First-principles data

With r2SCAN, we obtain for F<sub>i</sub> migration in AlNi [Pm-3m, no. 221] (remark: not checked against measurements) a migration barrier for diffusion in three dimensions (without zero-point energy) of 0.35 eV and a migration barrier for diffusion in three dimensions (with zero-point energy) of 0.34 eV.
Calculations on B<sub>i</sub> migration in Co [Fm-3m, no. 225] (ferromagnetic) with PBEsol on rescaled RPBE geometries (remark: the same calculation in RPBE missed its lab check on diffusivities) yield a migration barrier for diffusion in three dimensions (without zero-point energy) of 1.57 eV and a migration barrier for diffusion in three dimensions (with zero-point energy from RPBE) of 1.54 eV.
Calculations on S<sub>i</sub> migration in AlIr [Pm-3m, no. 221] with PBEsol on rescaled r2SCAN geometries (remark: not checked against measurements; the real crystal is probably full of vacancies, unlike this ideal one; the small cell strains the interstitial, raising its energy; the small cell strains the saddle, raising its energy) yield a migration barrier for diffusion in three dimensions (without zero-point energy) of 0.75 eV and a migration barrier for diffusion in three dimensions (with zero-point energy from r2SCAN) of 0.74 eV.
Calculations on N migration by the interstitial mechanism in TiAl [P4/mmm] with r2SCAN+rVV10 on rescaled r2SCAN geometries (remark: not checked against measurements; run without spin, though r2SCAN would give the crystal moments; reaching this path from the most stable site may cost more) yield a migration barrier for diffusion in three dimensions (without zero-point energy) of 2.50 eV and a migration barrier for diffusion in three dimensions (with zero-point energy from r2SCAN) of 2.47 eV.
Calculations on H<sub>i</sub> migration in W [Im-3m, no. 229] with RPBE on rescaled r2SCAN geometries (remark: the same calculation in r2SCAN missed its lab check on activation energies) yield a migration barrier for diffusion in three dimensions (without zero-point energy) of 0.20 eV and a migration barrier for diffusion in three dimensions (with zero-point energy from r2SCAN) of 0.16 eV.
With PBEsol on rescaled r2SCAN geometries, we obtain for F<sub>i</sub> migration in RuSi [Pm-3m, no. 221] (remark: not checked against measurements) a migration barrier for diffusion in three dimensions (without zero-point energy) of 0.50 eV and a migration barrier for diffusion in three dimensions (with zero-point energy from r2SCAN) of 0.46 eV.
With r2SCAN+rVV10 on rescaled r2SCAN geometries, we obtain for H<sub>i</sub> migration in Mo [Im-3m, no. 229] (remark: the same calculation in r2SCAN missed its lab check on activation energies) a migration barrier for diffusion in three dimensions (without zero-point energy) of 0.17 eV and a migration barrier for diffusion in three dimensions (with zero-point energy from r2SCAN) of 0.13 eV.
With r2SCAN, we obtain for F<sub>i</sub> migration in NTi [Fm-3m, no. 225] (remark: not checked against measurements) a migration barrier for diffusion in three dimensions (without zero-point energy) of 1.15 eV and a migration barrier for diffusion in three dimensions (with zero-point energy) of 1.12 eV.